First-principles data

Compound, Functional, h_Sb above the clean-surface top atomic plane [Å], off-site relaxation distance of antimony [Å], Nearest Sb–Ir separation [Å], Sb Bader charge [e], Maximum relaxation distance of any host atom [Å]
substitutional Sb at a lattice site 2.2 Å below the stepped Ir(211) surface, rev-vdW-DF2, -2.22, 0.03, 2.66, 1.03, 0.09